Formula & System & Theory & Remark & Result \\
\hline
bare monoclinic ZrO2(-111) & Cl atom (bonded to Ta, and to Zr of the surface; one of 2 alike) of intact adsorbed TaCl5, coverage 0.75 per nm² & PBEsol ΔSCF on r2SCAN+rVV10 geometries & not checked against measurements & core-level Cl 2p3/2 binding-energy shift (relative to Cl bonded to Ta in gaseous TaCl5, a mean over 5 such atoms) -2.09 eV \\
Ru(0001), with a quarter layer of O in hcp hollows (2×2) & Cl atom (in Cl4W; bonded to W) of reacted WCl6 (split into Cl4W (on O and Ru) and 2 × Cl (on Ru)), coverage 0.99 per nm² & PBEsol ΔSCF on r2SCAN+rVV10 geometries & not checked against measurements; other products may be lower & core-level Cl 2p3/2 binding-energy shift (relative to Cl bonded to W in gaseous WCl6, after adding the adsorbate-free surface's work function) -2.43 eV \\
hydroxylated monoclinic HfO2(-111), with 2.3 terminal OH and 2.3 bridging OH per nm² & Cl atom (bonded to Hf of the surface) of intact adsorbed SOCl2, coverage 0.76 per nm² & r2SCAN ΔSCF on r2SCAN+rVV10 geometries & not checked against measurements; partly dissociated, with a bond stretched by over 18%; at best metastable, as a reacted form is lower & core-level Cl 2p3/2 binding-energy shift (relative to Cl bonded to S in gaseous SOCl2) -3.27 eV; initial-state part of the Cl 2p3/2 shift (relative to Cl bonded to S in gaseous SOCl2) -1.83 eV; final-state (screening) part of the Cl 2p3/2 shift (relative to Cl bonded to S in gaseous SOCl2) -1.44 eV \\
bare Ge(100), with buckled dimers (p(2×2)) & Cl atom (bonded to Ta, and to Ge of the surface) of intact adsorbed TaCl5, coverage 0.78 per nm² & r2SCAN ΔSCF on r2SCAN+rVV10 geometries & not checked against measurements & core-level Cl 2p3/2 binding-energy shift (relative to Cl bonded to Ta in gaseous TaCl5, a mean over 5 such atoms) -2.30 eV; initial-state part of the Cl 2p3/2 shift (relative to Cl bonded to Ta in gaseous TaCl5, a mean over 5 such atoms) -0.27 eV; final-state (screening) part of the Cl 2p3/2 shift (relative to Cl bonded to Ta in gaseous TaCl5, a mean over 5 such atoms) -2.03 eV \\
bare Pd(111) & Cl atom (bonded to Hf, and to Pd of the surface; one of 3 alike) of intact adsorbed HfCl4, coverage 0.95 per nm² & RPBE ΔSCF on r2SCAN+rVV10 geometries & not checked against measurements & core-level Cl 2p3/2 binding-energy shift (relative to Cl bonded to Hf in gaseous HfCl4, after adding the adsorbate-free surface's work function) -2.65 eV \\
clean Ta(110) surface & Cl atom (bonded to Si, and to 3 Ta of the surface) of intact adsorbed SiMe3Cl, coverage 0.81 per nm² & r2SCAN ΔSCF on r2SCAN+rVV10 geometries & not checked against measurements; at best metastable, as a reacted form is lower & core-level Cl 2p3/2 binding-energy shift (relative to Cl bonded to Si in gaseous SiMe3Cl, after adding the adsorbate-free surface's work function) 0.53 eV; initial-state part of the Cl 2p3/2 shift (relative to Cl bonded to Si in gaseous SiMe3Cl, after adding the adsorbate-free surface's work function) 3.61 eV; final-state (screening) part of the Cl 2p3/2 shift (relative to Cl bonded to Si in gaseous SiMe3Cl, after adding the adsorbate-free surface's work function) -3.08 eV \\
bare (001) surface of C54-TiSi$_{2}$ & Cl atom (in Cl3W; bonded to W, and to Ti of the surface; one of 2 alike) of reacted WCl6 (split into Cl3W (on Si and Ti) and 3 × Cl (on Ti)), coverage 0.64 per nm² & PBEsol ΔSCF on r2SCAN+rVV10 geometries & not checked against measurements; the thin slab distorts; the surface is metastable, as it has a lower form; other products may be lower & core-level Cl 2p3/2 binding-energy shift (relative to Cl bonded to W in gaseous WCl6, after adding the adsorbate-free surface's work function) -2.71 eV \\
bare hexagonal La2O3(0001) & Cl atom (bonded to Hf) of intact adsorbed HfCl4, coverage 0.83 per nm² & r2SCAN ΔSCF on r2SCAN+rVV10 geometries & not checked against measurements; a little less sure, as it converged slowly & core-level Cl 2p3/2 binding-energy shift (relative to Cl bonded to Hf in gaseous HfCl4) -2.81 eV; final-state (screening) part of the Cl 2p3/2 shift (relative to Cl bonded to Hf in gaseous HfCl4) -1.00 eV \\
clean (10-10)-oriented AlN surface & Cl atom (in Cl3Ti; bonded to Ti, and to Al of the surface; Cl-Ti 2.49 Å, Cl-surface Al 2.27 Å) of the adsorbed product of the step TiCl4 → TiCl3* + Cl*, coverage 1.08 per nm² & r2SCAN ΔSCF on r2SCAN+rVV10 geometries & not checked against measurements; the product may have lower forms & core-level Cl 2p3/2 binding-energy shift (relative to Cl bonded to Ti in gaseous TiCl4) -1.10 eV; initial-state part of the Cl 2p3/2 shift (relative to Cl bonded to Ti in gaseous TiCl4) 0.04 eV; final-state (screening) part of the Cl 2p3/2 shift (relative to Cl bonded to Ti in gaseous TiCl4) -1.14 eV \\
clean diamond(100)-(2×1) surface with symmetric dimers & Cl atom (bonded to Mo) of intact adsorbed MoO2Cl2, coverage 0.99 per nm² & HSE06 ΔSCF on r2SCAN+rVV10 geometries & not checked against measurements; partly dissociated, with a bond stretched by over 18% & core-level Cl 2p3/2 binding-energy shift (relative to Cl bonded to Mo in gaseous MoO2Cl2) -3.06 eV \\
α-cristobalite SiO$_{2}$ (101) with silanol number α$_{OH}$ = 4.9 nm⁻² (single silanols) & Cl atom (in Cl2Si; bonded to Si; accepting an H bond from O; one of 2 alike) of the adsorbed product of the step O-H* + O-SiCl3* → (O)2SiCl2* + HCl (earlier: SiCl4 binds at O-H and loses Cl as HCl), coverage 0.61 per nm² & PBEsol ΔSCF on r2SCAN+rVV10 geometries & not checked against measurements; the product may have lower forms & core-level Cl 2p3/2 binding-energy shift (relative to Cl bonded to Si in gaseous SiCl4) -0.27 eV \\
hydroxylated anatase TiO$_{2}$ (001) facet with 4.7 singly coordinated OH groups per nm² & Cl atom (in Cl3Si; bonded to Si; one of 3 alike) of the adsorbed product of the step O-H* + SiCl4 → O-SiCl3* + HCl, coverage 0.78 per nm² & HSE06 ΔSCF on r2SCAN+rVV10 geometries & not checked against measurements; the real surface's full reconstruction is left out; the product may have lower forms & core-level Cl 2p3/2 binding-energy shift (relative to Cl bonded to Si in gaseous SiCl4) -1.11 eV \\
clean Pt(111) surface & Cl atom (in Cl2Si; bonded to Si; one of 2 alike) of reacted SiH2Cl2 (split into Cl2Si (on Pt) and 2 × H (on Pt)), coverage 0.94 per nm² & r2SCAN ΔSCF on r2SCAN+rVV10 geometries & not checked against measurements; other products may be lower & core-level Cl 2p3/2 binding-energy shift (relative to Cl bonded to Si in gaseous SiH2Cl2, after adding the adsorbate-free surface's work function) -1.94 eV; initial-state part of the Cl 2p3/2 shift (relative to Cl bonded to Si in gaseous SiH2Cl2, after adding the adsorbate-free surface's work function) 0.61 eV; final-state (screening) part of the Cl 2p3/2 shift (relative to Cl bonded to Si in gaseous SiH2Cl2, after adding the adsorbate-free surface's work function) -2.55 eV \\
(2×2)-O_fcc/Ir(111) at θ_O = 0.25 & Cl atom (bonded to Nb; Cl-Nb 2.28 Å; one of 2 alike) of intact adsorbed NbCl5, coverage 0.98 per nm² & RPBE ΔSCF on r2SCAN+rVV10 geometries & not checked against measurements; partly dissociated, with a bond stretched by over 18%; at best metastable, as a reacted form is lower; a bond of the surface opens & core-level Cl 2p3/2 binding-energy shift (relative to Cl bonded to Nb in gaseous NbCl5, a mean over 5 such atoms, after adding the adsorbate-free surface's work function) -2.25 eV \\
clean Cu(111) surface & Cl atom (in Cl4W; bonded to W, and to Cu of the surface; one of 3 alike) of the adsorbed product of the step WCl5 → WCl4* + Cl*, coverage 1.14 per nm² & RPBE ΔSCF on r2SCAN+rVV10 geometries & not checked against measurements; may be in another magnetic state; the product may have lower forms & core-level Cl 2p3/2 binding-energy shift (relative to Cl bonded to H in gaseous HCl, after adding the adsorbate-free surface's work function) -4.40 eV \\
clean (0001) face of Al$_{2}$O$_{3}$ in the alpha phase & Cl atom (bonded to P; one of 3 alike) of intact adsorbed PCl3, coverage 0.73 per nm² & r2SCAN ΔSCF on r2SCAN+rVV10 geometries & not checked against measurements; at best metastable, as a reacted form is lower; less sure, as electrons probably drifted into a level that the hole pulls down & core-level Cl 2p3/2 binding-energy shift (relative to Cl bonded to P in gaseous PCl3) -0.10 eV; final-state (screening) part of the Cl 2p3/2 shift (relative to Cl bonded to P in gaseous PCl3) -0.94 eV \\
silicon (100) surface (2×1) whose dimers each carry one hydrogen atom and one OH group, with all the groups on the same side of the row & Cl atom (bonded to Sn; Cl-Sn 2.33 Å; one of 3 alike) of intact adsorbed SnCl4, coverage 0.85 per nm² & HSE06 ΔSCF on r2SCAN+rVV10 geometries & not checked against measurements; the surface is metastable, as it has a lower form; at best metastable, as a reacted form is lower; less sure, as electrons probably drifted into a level that the hole pulls down & core-level Cl 2p3/2 binding-energy shift (relative to Cl bonded to Sn in gaseous SnCl4) -2.35 eV \\
hydroxylated (111)-oriented slab of bixbyite In$_{2}$O$_{3}$ with 3.4 bridged OH groups per nm² & Cl atom (in Cl3Hf; bonded to Hf; accepting an H bond from O; one of 2 alike) of reacted HfCl4 (split into Cl3Hf (on In and O) and Cl (on In)), coverage 0.56 per nm² & HSE06 ΔSCF on r2SCAN+rVV10 geometries & not checked against measurements; other products may be lower & core-level Cl 2p3/2 binding-energy shift (relative to Cl bonded to Hf in gaseous HfCl4) -3.48 eV \\
OH-terminated MgO(111) with a bridging OH density of 13.1 nm⁻² & Cl atom (in Cl3Ti; bonded to Ti; accepting an H bond from O; Cl-Ti 2.29 Å; one of 2 alike) of the adsorbed product of the step O-H* + TiCl4 → O-TiCl3* + HCl, coverage 1.09 per nm² & HSE06 ΔSCF on r2SCAN+rVV10 geometries & not checked against measurements; the product may have lower forms & core-level Cl 2p3/2 binding-energy shift (relative to Cl bonded to Ti in gaseous TiCl4) -5.01 eV \\
clean Rh(111) surface & Cl atom (bonded to Si, and to Rh of the surface; one of 2 alike) of intact adsorbed SiMe2Cl2, coverage 1.01 per nm² & PBEsol ΔSCF on r2SCAN+rVV10 geometries & not checked against measurements; at best metastable, as a reacted form is lower & core-level Cl 2p3/2 binding-energy shift (relative to Cl bonded to Si in gaseous SiMe2Cl2, after adding the adsorbate-free surface's work function) -0.54 eV \\
clean β-Si$_{3}$N$_{4}$(0001) slab & Cl atom (bonded to Ta, and to Si of the surface; Cl-Ta 2.85 Å, Cl-surface Si 2.08 Å) of intact adsorbed TaCl5, coverage 0.67 per nm² & PBEsol ΔSCF on r2SCAN+rVV10 geometries & not checked against measurements; the surface is metastable, as it has a lower form; partly dissociated, with a bond stretched by over 18% & core-level Cl 2p3/2 binding-energy shift (relative to Cl bonded to Ta in gaseous TaCl5, a mean over 5 such atoms) -0.14 eV \\
adsorbate-free CoSi$_{2}$(111) cut to expose an intact Si-Co-Si sandwich layer & Cl atom (in Cl3Ta; bonded to Ta) of reacted TaCl5 (split into Cl3Ta (on Co and Si), Cl (on Si) and Cl (on Co and Si)), coverage 0.91 per nm² & RPBE ΔSCF on r2SCAN+rVV10 geometries & not checked against measurements; other products may be lower & core-level Cl 2p3/2 binding-energy shift (relative to Cl bonded to Ta in gaseous TaCl5, a mean over 5 such atoms, after adding the adsorbate-free surface's work function) -2.72 eV \\
hydroxylated wurtzite ZnO(0001) (5.6 bridging OH/nm²) & Cl atom (in Cl4Ta; bonded to Ta; Cl-Ta 2.33 Å; one of 2 alike) of reacted TaCl5 (split into Cl4Ta (on O and Zn) and Cl (on Zn)), coverage 0.92 per nm² & r2SCAN ΔSCF on r2SCAN+rVV10 geometries & not checked against measurements; the slab has an unscreened polarization field; other products may be lower & core-level Cl 2p3/2 binding-energy shift (relative to Cl bonded to Ta in gaseous TaCl5, a mean over 5 such atoms) -4.08 eV; initial-state part of the Cl 2p3/2 shift (relative to Cl bonded to Ta in gaseous TaCl5, a mean over 5 such atoms) -3.19 eV; final-state (screening) part of the Cl 2p3/2 shift (relative to Cl bonded to Ta in gaseous TaCl5, a mean over 5 such atoms) -0.89 eV \\
clean β-Ga$_{2}$O$_{3}$(010) slab & Cl atom (bonded to O of the surface) of reacted Cl2 (split into Cl (on O) and Cl (on Ga)), coverage 0.73 per nm² & r2SCAN ΔSCF on r2SCAN+rVV10 geometries & not checked against measurements; the surface is metastable, as it has a lower form; other products may be lower; less sure, as electrons probably drifted into a level that the hole pulls down & core-level Cl 2p3/2 binding-energy shift (relative to Cl bonded to Cl in gaseous Cl2) -0.64 eV; final-state (screening) part of the Cl 2p3/2 shift (relative to Cl bonded to Cl in gaseous Cl2) -2.18 eV \\